crystal	system	method	nearest-neighbor P-Rh distance (shortest) [Å]	q_Bader(P solute) [e]	grain boundary expansion relative to the clean boundary, measured along the boundary normal [Å]
fcc Rh Σ7(321)[-111] symmetric tilt GB with P solute	interstitial, 1.23 solute atoms/nm²	r2SCAN	2.25	0.14	0.12